## HfTi5Ru4 (P4/mmm)
r²SCAN results
EFG tensor eigenvalue Vzz for Hf: 3.32 ×10²¹ V/m²
Hf quadrupolar asymmetry parameter ηQ: 0.00
modulus of the hafnium nuclear quadrupole coupling e²Qq/h: 270 MHz
frequency of the uppermost Hf NQR line: 57.9 MHz

## Bi6AuO12 (R-3)
r²SCAN results
N(EF): 0.47 per eV per atom

## La12SnGe4S28 (P1)
r²SCAN results
second-order elastic constant C44: 36.0 GPa
second-order elastic constant C55: 28.6 GPa
second-order elastic constant C66: 35.6 GPa
second-order elastic constant C14: 1.9 GPa
second-order elastic constant C15: 0.2 GPa
second-order elastic constant C16: -1.2 GPa

## PaUO5 (C2/c)
r2SCAN shifted to the HSE06 gap results
index of refraction for c-polarized light (589 nm): 1.98
refractive index nb at 589 nm: 2.05
refractive index at 589 nm normal to the bc plane: 2.10

## Ag2Cr2TiS6 (P-31m)
r²SCAN results
electron occupation of the 4d subshell per silver atom: 9.8
occupied Ag 4d band centre relative to the VBM: -3.55 eV
electron occupation of the 3d subshell per chromium atom: 4.7
occupied Cr 3d band centre relative to the VBM: -2.39 eV
electron occupation of the 3d subshell per titanium atom: 2.6
occupied Ti 3d band centre relative to the VBM: -3.29 eV

## Na2TbAcSe4 (P2/m)
HSE results
remark: 4f levels left out
computed minimum direct band gap: 2.87 eV
computed Eg (with SOC): 2.68 eV
computed direct gap Eg,dir with spin-orbit coupling included: 2.72 eV

## C16H14O4 (P-1)
r2SCAN+rVV10 results
m*_DOS (electrons): 8.4 m₀
NC (300 K): 6.1e+20 per cm³
splitting between the lowest and second-lowest conduction bands: 0.01 eV
effective mass (holes): 8.2 m₀
valence-band density-of-states effective mass: 9.3 m₀
Nv at 300 K: 7.1e+20 per cm³

## La5Si3O (P63/mcm)
r²SCAN results
electron occupation of the 2p subshell per oxygen atom: 4.8
mean energy of the filled oxygen 2p states measured from the Fermi level: -4.78 eV

## FeNiP (P4/nmm)
r²SCAN results
ρ_calc: 7.09 g/cc

## CsGeON (Pca21)
r²SCAN results
splitting of the top two valence bands: 0.05 eV

## La4Rh7Ga6 (Im-3m)
r²SCAN results
plasma energy ħω_p: 3.29 eV
Fermi-surface rms average of vF: 3.97 ×10⁵ m/s
product of electrical resistivity ρ and carrier mean free path λ: 18.9 ×10⁻¹⁶ Ω m²

## Ba2MgFe2B2P4O18 (P1)
r2SCAN+U results
E_hull: 10 meV per atom
ρ_calc: 3.99 g/cc

## Ti2Mn2CoIrSi2 (P-4m2)
r²SCAN results
V/N: 12.1 Å³ per atom

## NaCeClF4 (C2/m)
HSE results
computed band gap: 2.33 eV

## Sr2ZnBi2 (Ibam)
r2SCAN+rVV10 results
E_form: -0.86 eV atom⁻¹

## Ca3PbSe4 (Cmmm)
HSE results
computed band gap: 2.94 eV